{"compound": "ordered PdSi₀.₅Ge₀.₅ (010) surface", "space_group": "Pmc2₁", "system": "18.5 Å thick film", "method": "r2SCAN meta-GGA", "density of states within about 0.2 eV of the Fermi energy [states/eV per atom]": 0.373}